Computed values

Compound, Space group, System, Functional, γ_surf [J/m^2]
Ta3CN2 (010) surface, Amm2, 4.6 Å thin film, PET-OMAD-S (machine-learned potential), 3.1